| formula | symmetry | method | frequency of the lowest Γ-point optical mode (negative values denote imaginary frequencies) [1/cm] |
|---|---|---|---|
| Hf4RuCo | I422 | HSE06 hybrid DFT | 63.37 |